{"formula": "Ag2CuAsSe4", "sg": "I-4", "xc": "r²SCAN", "visible light transmittance of a film 10 nm thick [%]": 56, "plasmonic quality factor −ε_1/ε_2 at 633 nm": 0.00, "R at 633 nm [%]": 24, "633 nm reflectivity contrast between light polarizations [points]": 5, "a* − b*": 7.9}
{"formula": "antiperovskite AlCY3", "xc": "r²SCAN", "visible light transmittance of a film 10 nm thick [%]": 24, "plasmonic quality factor −ε_1/ε_2 at 633 nm": 0.00, "R at 633 nm [%]": 43, "633 nm reflectivity contrast between light polarizations [points]": 0, "average interband ε_2 from 800 to 2500 nm": 17.4, "average 700–1350 nm optical absorption per particle volume for a small spherical nanoparticle in water [μm² per μm³]": 4.9}